We ran r²SCAN with hybrid band edges on amorphous B0.9Ga0.1O1.5/GaN (remark: a learned potential made the glass) and found that its valence-band edge of the semiconductor above that of the insulator is 2.014 eV. We ran r²SCAN with HSE06 band edges on crystalline WN on amorphous Al2O3 with 7 O/nm² between them (remark: a learned potential made the glass; doubtful) and found that its p-type barrier height is 2.475 eV. We ran r²SCAN with HSE06 band edges on crystalline CrNb on amorphous ZrO2, with 7 O/nm² at the interface (remark: a learned potential made the glass; doubtful) and found that its p-type barrier height is 3.739 eV. When Pd3Ca on amorphous SiO2 is calculated with r²SCAN with HSE06 band edges (remark: a learned potential made the glass; doubtful), the p-type barrier height is 5.748 eV. When Ca3Ta on amorphous SiO2 is calculated with r²SCAN with HSE06 band edges (remark: a learned potential made the glass; doubtful), the p-type barrier height is 6.269 eV. When crystalline Mo3YN4 on amorphous ZrO2, with 2 O/nm² at the interface is calculated with r²SCAN with HSE06 band edges (remark: a learned potential made the glass; doubtful), the p-type barrier height is 3.66 eV. When Ba3Ir on amorphous ZrO2 is calculated with r²SCAN with HSE06 band edges (remark: a learned potential made the glass; doubtful), the p-type barrier height is 4.346 eV. We ran r²SCAN with HSE06 band edges on Fe3Mo on amorphous ZrO2 (remark: a learned potential made the glass; doubtful) and found that its p-type barrier height is 3.687 eV. We ran r²SCAN with hybrid band edges on amorphous ZrxSi1−xO2 (x = 0.8)/GaN (remark: a learned potential made the glass) and found that its valence-band edge of the semiconductor above that of the insulator is 1.176 eV. When crystalline Rh on amorphous Al2O3, with 4.5 O/nm² at the interface is calculated with r²SCAN with HSE06 band edges (remark: a learned potential made the glass; doubtful), the p-type barrier height is 2.663 eV. When crystalline Nb3TiN4 on amorphous HfO2 is calculated with r²SCAN with HSE06 band edges (remark: a learned potential made the glass; doubtful), the p-type barrier height is 4.319 eV. We ran r²SCAN with HSE06 band edges on W3Nb on amorphous Al2O3 (remark: a learned potential made the glass; doubtful) and found that its p-type barrier height is 4.281 eV. When amorphous Tb2O3 on Si(001) is calculated with r²SCAN with dielectric-dependent hybrid r²SCAN band edges (remark: a learned potential made the glass; this method failed its lab check; 4f levels left out), the valence-band edge of the semiconductor above that of the insulator is 2.76 eV and the CBM of the insulator above the VBM of the semiconductor is 2.82 eV. When crystalline MoC on amorphous HfO2, with 2 O/nm² at the interface is calculated with r²SCAN with HSE06 band edges (remark: a learned potential made the glass; doubtful), the p-type barrier height is 3.822 eV. We ran r²SCAN with hybrid band edges on amorphous La0.6Ta0.4O1.9/4H-SiC (remark: a learned potential made the glass) and found that its valence-band edge of the semiconductor above that of the insulator is 2.364 eV. We ran r²SCAN with HSE06 band edges on largely disordered AuCa on amorphous HfSiO4 with 2 O/nm² between them (remark: a learned potential made the glass; doubtful) and found that its p-type barrier height is 5.09 eV.